First-principles data

Formula	Space group	System	Functional	Calculated Eg [eV]
Mg2RuGa3	R-3m	ε_biax = -1% in the (0001) plane	r²SCAN	0.00